Calculated properties

With rSCAN, we obtain for a 2D form of Bi2Te2Se (remark: doubtful: it includes the strain energy of another functional's geometry) a formation energy of -0.33 eV/atom.